formula & space group & system & theory & remark & result \\
\hline
diamond-cubic Ge & Fd-3m & Bi on Ge's site next to C on Ge's site, net spin 1 μB at charge 0 and 0 μB at charge -1 & DD-r²SCAN & such values missed their lab check & vertical photoionization energy (electron release from charge -1) 0.21 eV; vertical emission energy if radiative (hole capture at charge -1) 0.49 eV \\
adsorbed Si(CH3)2 splitting into adsorbed SiCH3 and CH3 on θ-CuAl2(101) (Al/Cu-terminated) & - & - & r²SCAN+rVV10//rev-vdW-DF2 & not checked against measurements & reaction energy (each species adsorbed separately) 0.17 eV \\
reaction [MoO(OH)3(H2O)] + H4SiO4 ⇌ [MoO(H3SiO4)(OH)2(H2O)2] in aqueous solution & - & ligand, in any protonation state: silicate & r²SCAN-D4/SMD//B3LYP-D4 with 12 explicit outer waters & not checked against measurements, and ωB97M-V/SMD's mean absolute error on binding constants is 2.5 log units & log10 of the equilibrium constant at 25 °C -1.9 \\
2-atom Sb nanocluster on adsorbate-free beta-Si3N4(0001) & - & lowest form found, unreacted with the surface & GGA-PBEsol & the same calculation in r2SCAN+rVV10 missed its lab check; the surface is metastable, as it has a lower form & binding energy per atom against isolated adatoms (positive if bound) 0.69 eV; energy to detach one atom as an isolated adatom 1.38 eV; binding energy per atom against free atoms (positive if bound) 4.00 eV \\
TS3 of Ga-P bond oxidation by aqueous H2O2 in the Ga(OH)2(H2O)-PH2 model cluster of GaP & - & no further explicit waters, etchant at 1 mol/L, multistep oxidation; at this point: P-O forms, Ga-P breaks, O-O breaks and H transfer & ωB97M-V/SMD//B3LYP-D4 & probably too high, as this functional overestimates saddles with a long O-O bond & Ga-P Wiberg bond order (bond to the leaving group) 0.20; intrinsic atomic orbital charge on the central Ga 1.32 e; intrinsic atomic orbital charge on the leaving P 0.36 e \\
clean h-La2O3(0001) & - & reaction La* + WCl6(g) → [1 W in La's place, with 3 Cl adsorbed]* + LaCl3(g) at a top La atom (originally bonded to 6 O), 1.20 nm² cell & rev-vdW-DF2//r²SCAN+rVV10 & not checked against measurements & reaction energy of the conversion -5.22 eV \\
4H-SiC & P63mc & (Si_C + F_i) complex, in its lowest form at each charge & r²SCAN & not checked against measurements & relaxation volume (charge -1, Fermi level at the valence band top) 24.2 Å³; relaxation volume (charge -1, Fermi level at the conduction band bottom) 23.8 Å³; slope of the formation energy with tensile biaxial strain in the (001) plane (charge -1, Fermi level at the valence band top) -570 meV/%; slope of the formation energy with tensile strain under uniaxial stress along [100] (charge -1, Fermi level at the valence band top, minimum over orientations) -235 meV/%; slope of the formation energy with tensile strain under uniaxial stress along [100] (charge -1, Fermi level at the valence band top, maximum over orientations) -214 meV/% \\
2H-MoS2 & - & (V_Mo + H_i) complex, 2H polytype, at the measured lattice, charge -3, Cs symmetry, local vibrational mode: the highest of 3, mainly a stretch of S-H & r²SCAN & the structure may be metastable in r2SCAN & share of the mode's kinetic energy (on the defect's H) 0.97; share of the mode's kinetic energy (on an S 1.35 Å from the defect's H) 0.03; angle of the motion from the c axis (for the defect's H) 42 degrees \\
transition state for the gas-phase protolysis reaction Sn(OH)Cl3 + H2O → Sn(OH)2Cl2 + HCl & - & singlet path & ωB97X-D3(BJ) & - & Sn-Cl distance (breaking bond) 2.91 Å; Sn-Cl Mayer bond order (breaking bond) 0.36; H-O distance (breaking bond) 1.28 Å; H-O Mayer bond order (breaking bond) 0.34; Sn-O distance (forming bond) 2.03 Å; Sn-O Mayer bond order (forming bond) 0.71 \\
first transition state in the aqueous cleavage of the Si-N bond of Si(OSiH3)(NH2)2-NHSiH3 (a cluster model of silicon oxynitride) by H3PO4 with H3O⁺ & - & 3 further explicit waters, etchant at 1 mol/L, its parts already together, associative path; at this point: Si-O forms & B3LYP-D4/C-PCM & - & Si-N distance (bond to the leaving group) 1.672 Å; magnitude of the imaginary frequency 34 cm-1; Si-O distance (forming bond) 2.615 Å; angle between the forming bond and the bond to the leaving group 77 degrees \\
amorphous SiO2 surface with 4.1 OH groups per square nanometer & - & reaction O-H* + O-B(OEt)2* → (O)2B(OEt)* + EtOH (later ligand exchange; following O-H* + B(OEt)3 → O-B(OEt)2* + EtOH; the grafted B is bonded to one O of the surface), 1.45 nm² cell & HSE06-D3(BJ)//r²SCAN+rVV10 with a CCSD(T) cluster correction & r2SCAN+rVV10 missed its lab check on barriers; one patch of a glass that a learned potential made & activation barrier 1.10 eV; reverse barrier (from the adsorbed products) 0.47 eV; overall barrier (largest rise from any state to a later one, desorption included) 1.10 eV \\
HfZrO4 & Pc & (Y_Zr + V_O) complex, an ordered alloy, in its lowest form at each charge & HSE & not checked against measurements & relaxation volume (charge 0) 3.8 Å³ \\
GaAl3P4 & P-43m & Ru on Al's site, an ordered alloy & DD-RSH-CAM & - & emission width at 300 K (electron capture at charge +1) 0.29 eV \\
clean silicon (100) surface with p(2×2) dimer buckling & - & band of the Si-Cl stretch of Cl bonded to Si (one mode per cell) at the reacting site after the step SiMe3Cl → SiMe3* + Cl*, 1.2 nm² cell & GGA-PBEsol & the product may have lower forms & harmonic wavenumber 500 cm-1 \\
wz-GaN:Zn,Si with 16.7% Zn and 16.7% Si as percentages of all cation sites & - & (0001) film at +2% biaxial strain, one quasi-random Ga32Zn8Si8N48 cell, uniform polarization reversal through the layered hexagonal structure & GGA-PBEsol & not checked against measurements & switching barrier 449.0 meV per formula unit; energy of the reversed state relative to the start, with the dopants left in place 1.4 meV per formula unit; spontaneous polarization (half the charge switched along c) 129.5 μC/cm² \\
a-InGaZnO4 (low density, 5.24 g/cc) & - & In atom (neighbours O at 2.06, 2.07, 2.17, 2.18, 2.32 and 2.42 Å; nearest metal Zn at 2.97 Å; 7.2 Å from the defect) at an O vacancy holding one H (charge 0; as H on metal; the missing O was bonded to 2 Ga and 1 Zn; nearest metals Ga at 1.7 Å, Zn at 2.0 Å, Ga at 2.3 Å, Zn at 3.0 Å and Zn at 3.4 Å) & LAK on r²SCAN geometries & not checked against measurements; a learned potential made the glass; it may ionize in a larger cell; the isotropic part lacks core polarization; this form is never the stable one in HSE06 & isotropic ¹¹⁵In hyperfine coupling 60.8 MHz; principal ¹¹⁵In hyperfine value (smallest in size) 59.0 MHz; principal ¹¹⁵In hyperfine value (middle in size) 59.2 MHz; principal ¹¹⁵In hyperfine value (largest in size) 64.2 MHz \\
hydroxylated monoclinic HfO2(-111) surface (2.3 terminal OH/nm², 2.3 bridging OH/nm²) & - & C atom (bonded to 3 H and F) of intact adsorbed CH3F, coverage 0.76 per nm² & r²SCAN on r²SCAN+rVV10 geometries & less sure, as electrons probably drifted into a level that the hole pulls down & Bader charge of C (with the core hole, counting its charge) -0.52 e; adsorbate's gain of Bader electrons with the core hole (which overstates the charge transfer) 0.16 \\
Ni3Si & Pm-3m & Cl_i defect, another low site, Cl next to 6 Ni, host Ni displaced off the lattice sites, 1.15 Å from the nearest ideal Ni site & r²SCAN & - & vibrational energy ħω of Cl in the fixed host (lowest of three modes) 38 meV; vibrational energy ħω of Cl in the fixed host (middle of three modes) 44 meV; vibrational energy ħω of Cl in the fixed host (highest of three modes) 63 meV \\
amorphous In-Zn oxide (In:Zn = 1:1) & - & O atom (bonded to 1 In and 3 Zn; 3.42 Å from the defect) at interstitial H (charge +1; as a hydroxyl; nearest metals In at 2.4 Å, Zn at 2.4 Å, In at 2.7 Å, Zn at 2.7 Å and In at 2.7 Å) & HSE06 on r²SCAN geometries & such values missed their lab check; a learned potential made the glass; the sign means little, as η is near 1 & quadrupole coupling C_Q of ¹⁷O 2.62 MHz \\
aqueous reaction HF + H16GeSi9 (SMILES [SiH2]1[SiH]2[SiH2][SiH]3[SiH2][SiH]1[SiH2][GeH]([SiH2]2)[SiH2]3) → H17FGeSi9 (SMILES F[SiH2][SiH]1[SiH2][SiH]2[SiH2][GeH2][SiH2][SiH]([SiH2]1)[SiH2]2) & - & undissociated molecules at 1 mol/L in pure water, no explicit solvent & ωB97M-V/C-PCM//B3LYP-D4 & checked against only a few measurements & Gibbs energy of reaction at 25 °C -43.5 kJ/mol \\
HfN & Fm-3m & Sb diffusion by exchange with a vacancy, on Hf's site, paired with a vacancy of Hf & RPBE on r²SCAN geometries & not checked against measurements; activation energies built on it missed their lab check & migration barrier (in all three dimensions) 4.10 eV; top of the highest hop in which the guest moves (above the lowest guest-vacancy pair) 4.16 eV \\
cleavage of the Si–O bond in the cluster model Si(NH2)3–OSiH3 of silicon oxynitride by two HF in water & - & 3 further explicit waters, etchant at 1 mol/L, its parts already together, associative path & r²SCAN-D4/SMD//B3LYP-D4 & this method missed its lab check & Gibbs energy of the reactant complex relative to the separated reactants (25 °C) -12.7 kJ/mol; Gibbs energy of the first transition state relative to the separated reactants (Si-F forms and H transfer, 25 °C) -1.3 kJ/mol; Gibbs energy of the first intermediate relative to the separated reactants (adduct, 25 °C) -55.4 kJ/mol; Gibbs energy of the second transition state relative to the separated reactants (H transfer, 25 °C) -48.5 kJ/mol; Gibbs energy of the second intermediate relative to the separated reactants (adduct, 25 °C) -78.8 kJ/mol; Gibbs energy of the third transition state relative to the separated reactants (Si-F forms, 25 °C) -54.9 kJ/mol \\
bare InAs(110) & - & etch step HF(g) → F (on 1 In) + H (on 1 As) (HF splitting its H-F bond, starting over In and As), 1.57 nm² cell & rev-vdW-DF2//r²SCAN+rVV10 & not checked against measurements & activation barrier (from the adsorbed state) 0.39 eV; transition-state energy (relative to the separated reactants) -0.09 eV; reverse barrier 0.24 eV \\
cleavage of Si3H8* into SiH3SiHSiH3* + H* on a tetragonal WSi2(112) slab terminated by Si and pre-covered by 4.8 CH3 per nm² & - & 1.24 nm² cell & harmonic transition-state theory on RPBE//rev-vdW-DF2 & the layer rearranges into a higher form than its reference, and a lower one may exist; the barrier may be too high, as the path starts above the reactants' lowest state; the surface itself rearranges & log10 of the backward rate constant in s⁻¹ (300 °C, per site at unit coverages) 2.7 \\
reaction SiH3N(CH3)2* → N(CH3)2* + SiH3* on Ru/Si-terminated CsCl-type RuSi(110) precovered with 6.2 CO per nm² & - & 0.97 nm² cell & harmonic transition-state theory on optB88-vdW//rev-vdW-DF2 & the same calculation in rev-vdW-DF2 missed its lab check on clean surfaces' barriers; the surface itself rearranges; no saddle was found on the path; may be too fast, as any rise to the separated fragments isn't counted & log10 of the reaction probability per collision from the gas (300 °C, if the layer doesn't block it) -0.1 \\
the reaction Si2H6* → SiH3SiH2* + H* on Si-terminated Mo3Si(110) precovered with 8.9 Si per nm² & - & 1.35 nm² cell & optB88-vdW//rev-vdW-DF2 & the same calculation in rev-vdW-DF2 missed its lab check on clean surfaces' barriers & activation barrier from the adsorbed reactant 0.62 eV; reverse activation barrier from the separately adsorbed products 1.47 eV; energy of the transition state relative to the gas-phase reactant 0.07 eV \\
first transition state in the aqueous cleavage of the Ge-N bond of GeF3-NH2 (a cluster model of the oxidised surface of a nitride of Ge) by HF with H3O⁺ & - & 3 further explicit waters, etchant at 1 mol/L, its parts already together, associative path; at this point: Ge-F forms and H transfer & B3LYP-D4/C-PCM & - & Ge-N distance (bond to the leaving group) 1.806 Å; magnitude of the imaginary frequency 60 cm-1; Ge-F distance (forming bond) 3.206 Å; angle between the forming bond and the bond to the leaving group 65 degrees \\
aqueous H2O2/F⁻ oxidation of the Ge-Si bond in a GeH(OH)2-SiH3 cluster representing SiGe & - & 3 further explicit waters, etchant at 1 mol/L, its parts already together, an alternative to the lowest path found, multistep oxidation & r²SCAN-D4/SMD//B3LYP-D4 & this method missed its lab check; rough, as a constrained structure stands in for a saddle; ωB97M-V's barriers for Ge and SiGe are far above those from measured etch rates & Gibbs energy barrier at 25 °C (largest rise from the reactants or any minimum reached first) 65.7 kJ/mol \\
gaseous OsF4 & - & name: osmium tetrafluoride & G0W0@ωB97X-D3(BJ)//ωB97X-D3(BJ) & not checked against measurements; a ground state's spin is unsure & binding energy of occupied level 19 (counted from the highest, with levels of like energy grouped) 37.3 eV \\
BaSnO3 & Pm-3m & cubic perovskite structure, in tension along [111], other stresses relaxed & r²SCAN & - & stiffness of the softest long-wavelength acoustic wave (at 7.5% tensile strain) 74.6 GPa; stiffness of the softest long-wavelength acoustic wave (at 10% tensile strain) 66.3 GPa \\
Ga_Al defect near the Al2O3-on-Al0.25Ga0.75N(0001) interface & - & 4.8 Å into the amorphous Al2O3 from interface 2, the N face, (000-1), of Al0.25Ga0.75N against Al2O3, at a site bonded to 5 O & HSE & one site in one model; shallow levels aren't counted & stable charge across the gap of Al0.25Ga0.75N 0.00 e \\
aqueous cleavage of the Si-N bond of Si(SiH3)3-NHSiH3 (a cluster model of silicon-rich nitride) by acid hydrolysis with H3O⁺ & - & 3 further explicit waters, etchant at 1 mol/L, associative path & ωB97M-V/C-PCM//B3LYP-D4 & this method missed its lab check & Gibbs energy of the reactant complex relative to the separated reactants (25 °C) 21.6 kJ/mol; Gibbs energy of the intermediate relative to the separated reactants (adduct, 25 °C) 28.8 kJ/mol; Gibbs energy of the product complex relative to the separated reactants (25 °C) -23.3 kJ/mol \\